DFT results

Calculations on a Zn atom (bonded to 4 O at 1.94 to 2.06 Å) (the higher in coupling of 2 such) in a-InGaZnO4 at a low density of 5.24 g/cm³ (pristine, quenched model 4) with LAK on r2SCAN geometries (remark: such values missed their lab check; a learned potential made the glass) yield a ⁶⁷Zn quadrupole coupling C_Q (eQV_zz/h) of 23.3 MHz.